monoclinic zirconium dioxide, complex of a substitutional nitrogen impurity at the oxygen site and a substitutional yttrium impurity at the zirconium site, charge state +1, 3-fold coordinated O site, C1 symmetry; r2SCAN; N–O bond length at the defect: 1.391 angstrom; total spin moment m_spin: 1 μ_B
zincite (zinc(II) oxide), complex of a substitutional nitrogen impurity at the oxygen site and a vacancy on the zinc sublattice, charge state +1, C1 symmetry; RPBE at r²SCAN's lattice (remark: the defect's name may not fit its relaxed structure); N–O bond length at the defect: 1.251 angstrom